Calculated properties

reaction CHF=CF(g) → C₂HF(g) + F(g), parent molecule: 1,2-difluorovinyl radical
functional: CCSD(T)//ωB97X-D3(BJ)
remark: not checked against measurements
D_0: 2.30 eV